First-principles data

copper cadmium gallium sulfide CuCdGaS3 (space group Cm) by HSE06 with spin-orbit coupling where it matters, averaged at 300 K, over all directions -> average effective mass of holes with the HSE06 hybrid functional 0.69 m0